Computed values

CHGNet 0.3.0 (machine-learned potential) run on LaYCo₂O₆ (R32, No. 155) finished: frequency of the highest optical mode at Γ in the computed cell = 433.6 cm⁻¹
GGA-PBEsol run on AlGa₃N₂P₂ (Pm, No. 6) finished: frequency of the highest optical mode at Γ in the computed cell = 580.3 cm⁻¹, mixing energy relative to Ga₂NP and Al₂NP in the Pmn21 structure = -31.69 meV atom⁻¹
LDA run on PbGeS₂, 2D slab finished: frequency of the highest optical mode at Γ in the computed cell = 352.1 cm⁻¹
GGA-PBEsol run on Na2GeO3 (Cmc21) finished: frequency of the highest optical mode at Γ in the computed cell = 773.8 cm⁻¹
MACE-MPA-0 (machine-learned potential) run on TaSbNbAsO₁₀ (Amm2, No. 38) finished: frequency of the highest optical mode at Γ in the computed cell = 915.4 cm⁻¹
GGA-PBE run on Cd₃HgTe₄ (P4̄3m, No. 215) finished: frequency of the highest optical mode at Γ in the computed cell = 138.2 cm⁻¹, mixing energy relative to HgTe and CdTe in the F4̄3m structure = 2.408 meV atom⁻¹
GGA-PBE run on strontium titanium trioxide (SrTiO₃) (R3m, No. 160) finished: frequency of the highest optical mode at Γ in the computed cell = 807.2 cm⁻¹
r²SCAN run on Sr₂ZrTiO₆ (Fm3̄m, No. 225) finished: frequency of the highest optical mode at Γ in the computed cell = 852.8 cm⁻¹
PET-OMat-S (machine-learned potential) run on YSc₂AlN₄ (Pmm2, No. 25) finished: frequency of the highest optical mode at Γ in the computed cell = 665.9 cm⁻¹
GGA-PBEsol run on CsTlTiF₆ (P3m1, No. 156) finished: frequency of the highest optical mode at Γ in the computed cell = 579.7 cm⁻¹, shear modulus (VRH average) = 7.87 GPa, Hill-averaged Young's modulus = 19.15 GPa
GGA-PBEsol run on zinc-blende SiGe finished: frequency of the highest optical mode at Γ in the computed cell = 406.3 cm⁻¹
GGA-PBEsol run on B3 beryllium selenide finished: frequency of the highest optical mode at Γ in the computed cell = 612.4 cm⁻¹
GFN1-xTB (tight binding) run on CuAu-ordered AlGaAs₂ (P4̄m2, No. 115) finished: frequency of the highest optical mode at Γ in the computed cell = 328.4 cm⁻¹, mixing energy relative to GaAs and AlAs in the F4̄3m structure = -30.22 meV atom⁻¹
MACE-MPA-0 (machine-learned potential) run on Pt₄Ag₄MgPb₃ (Pmm2, No. 25) finished: frequency of the highest optical mode at Γ in the computed cell = 210.6 cm⁻¹
MACE-MPA-0+D3(BJ) (machine-learned potential) run on YScNb2O8 (P2) finished: frequency of the highest optical mode at Γ in the computed cell = 782.7 cm⁻¹
GGA-PBE run on LaYP2O8 (I-4m2) finished: frequency of the highest optical mode at Γ in the computed cell = 1016 cm⁻¹